VASP (r2SCAN) run on crystal of GaP strained to +0.5% and doped with 1×10¹³ magnesium atoms per cubic centimeter finished: dopant binding energy E_B = 45.5 meV, r.m.s. radius = 2.47 nm
effective-mass theory with HSE06 parameters and dopant level run on Si with 1×10¹⁷ cm⁻³ Ga at +0.3% strain finished: dopant binding energy E_B = 46.5 meV, r.m.s. radius = 2.39 nm